Calculated properties

Within TASK, B substituting for C close to the interface of SiO₂ with the polar 4H-SiC surfaces (1.3 Å into the 4H-SiC from its (0001) silicon-face interface with SiO₂ (interface 1)) (remark: one site in one model; the same calculation in HSE06 missed its lab check) is found to have a 0/-1 trap level above the valence band edge of 4H-SiC of 0.45 eV.